Zn3Se2Te (P63mc) was studied in MACE-MPA-0 (machine-learned potential), where its formation energy from the elements equals -0.6 eV/atom. Within PBEsol, Sr2GaGeN (P21/m) is found to have a formation energy from the elements of -0.7 eV/atom. BaCa2MgSn2O8 (P-3) was studied in r2SCAN, where its formation energy from the elements equals -2.5 eV/atom. Cd2Hg2Zn4Se5S3 (Pm) was studied in PBEsol, where its formation energy from the elements equals -0.5 eV/atom. Within PET-MAD-S 1.6 (machine-learned potential), Cd3ZnS3Te (Cm) is found to have a formation energy from the elements of -0.7 eV/atom. Ru3Co5 (Pmm2) was studied in MACE-MPA-0 (machine-learned potential), where its formation energy from the elements equals 0.1 eV/atom. Within LDA, Pb4SnTe5 (Immm) (remark: doubtful: it includes the strain energy of another functional's geometry) is found to have a formation energy from the elements of -0.4 eV/atom. Within r²SCAN+D3(BJ), a two-dimensional crystal of ThOHCl (R-3m) (1 layer) is found to have a formation energy from the elements of -2.6 eV/atom.